Calculated properties

When HgSnF6 [No. 148] is calculated with r²SCAN, the theoretical density is 5.91 g/cm3, the E_compound − E_competing phases is -32 meV per atom and the energy of cohesion is 3.42 eV/atom.

We ran r²SCAN on GaSi2P [No. 31] and found that its theoretical density is 3.22 g/cm3 and its energy of cohesion is 4.12 eV/atom.

When K3(NO2)2I [No. 8] is calculated with r²SCAN, the theoretical density is 2.38 g/cm3, the E_compound − E_competing phases is 19 meV per atom and the energy of cohesion is 3.58 eV/atom.

When Lu2OsCF2 [No. 71] is calculated with r²SCAN+rVV10, the theoretical density is 11.67 g/cm3, the E_compound − E_competing phases is 69 meV per atom, the energy of cohesion is 6.74 eV/atom and the DOS at EF is 0.25 per eV per atom.

We ran r²SCAN+rVV10 on CdTi(BO3)2 [R-3] and found that its theoretical density is 4.62 g/cm3, its E_compound − E_competing phases is -3 meV per atom and its energy of cohesion is 6.23 eV/atom.

We ran r²SCAN on Cu4Zn3Ga [No. 229] and found that its theoretical density is 8.59 g/cm3, its E_compound − E_competing phases is 19 meV per atom, its energy of cohesion is 2.96 eV/atom and its DOS at EF is 0.22 per eV per atom.

When Ti2Ru3Sb2 [No. 160] is calculated with r²SCAN, the theoretical density is 9.08 g/cm3 and the energy of cohesion is 5.41 eV/atom.

When BaCdSbH [P3m1] is calculated with r²SCAN, the theoretical density is 5.93 g/cm3, the E_compound − E_competing phases is -82 meV per atom and the energy of cohesion is 2.76 eV/atom.

When Sr3OI4 [No. 2] is calculated with r²SCAN+rVV10, the theoretical density is 4.73 g/cm3 and the energy of cohesion is 4.03 eV/atom.

When Tl4SrSe3 [No. 140] is calculated with r²SCAN+rVV10, the theoretical density is 8.27 g/cm3, the E_compound − E_competing phases is 28 meV per atom and the energy of cohesion is 3.32 eV/atom.

We ran GGA-PBEsol on LaCu2Al2 [No. 139] and found that its theoretical density is 5.84 g/cm3 and its DOS at EF is 0.63 per eV per atom.

When RbTlBi2S4 [No. 10] is calculated with r²SCAN, the theoretical density is 6.18 g/cm3, the E_compound − E_competing phases is -1 meV per atom and the energy of cohesion is 3.10 eV/atom.